Simulation summary

DFT (r2SCAN) predicts that Co2Ni (space group #62) has an average volume per atom of 10.6 Å^3/atom. DFT-PBEsol gives a (101)-oriented surface of Zr2N (space group #136) a WF of 3.10 eV. DFT (r2SCAN) predicts that a (110)-oriented surface of Sr4Ga11Ge12 (space group #223) has a WF of 3.97 eV. DFT (r2SCAN) predicts that CaMgMn2O4 (space group #65) has a bulk modulus of 150 GPa. DFT (r2SCAN) predicts that BaFe2Ge2 (space group I4/mmm) has a modulus of elasticity in shear of 35 GPa and a Young's modulus of elasticity of 85 GPa. r2SCAN+D4 predicts that TaTe (space group #129) has a ΔEf of -0.14 eV atom⁻¹. DFT (r2SCAN) predicts that Li2HfPt2Au (space group #123) has a modulus of elasticity in shear of 47.8 GPa and a Young's modulus of elasticity of 127 GPa. DFT (r2SCAN) predicts that a (10-1)-oriented surface of Ni3Rh8 (space group #12) has a WF of 4.56 eV. DFT (r2SCAN) gives ZrOSe (space group #198) an average volume per atom of 16.6 Å^3/atom. r2SCAN+rVV10 gives NaThS2 (space group R-3m) a ΔEf of -1.87 eV atom⁻¹. r2SCAN, quasi-harmonic to first order predicts that MgNi2Ge (space group Fm-3m) has a mean linear thermal expansion coefficient at 300 K from r2SCAN of 20.3 ppm/°C, an average Grüneisen parameter at 300 K (r2SCAN) of 2.74 and a thermal pressure coefficient αK_T at 300 K calculated with r²SCAN of 8.51 MPa/K. phonons at Γ and the response to a field (r2SCAN+rVV10) predicts that SbAsTe3 (space group #160) (temperature: 600, bands: hse06, carriers: holes, doping: 19) has a static relative permittivity supplied to AMSET of 404.3 and an effective polar phonon frequency in energy units of 18 meV. DFT (r2SCAN) predicts that Co20Zn3B6 (space group #225) has a magnetization M of 0.97 μB/atom. DFT (r2SCAN) predicts that Ca3Sb2 (space group #62) has a bulk modulus of 38 GPa. DFT (r2SCAN) gives a (10-10)-oriented surface of Bi2In2Ga3SnO11 (space group #156) (remark: perhaps lowered by a distortion) a surface energy of 0.38 J/m². DFT (r2SCAN) gives Ti3O5 (space group #12) a mass density of 4.01 g cm⁻³, an energy above the convex hull of competing phases of 9 meV/atom and a DOS(EF) of 0.35 per eV per atom. When Ti3O5 (C2/m) is measured, the density is 4.24 g/cm³ (monoclinic, X-ray density).